Simulation summary

| compound | space group | theory | theoretical band gap [eV] |
|---|---|---|---|
| RbTlAgCl₆ | C2 | HSE06 | 1.66 |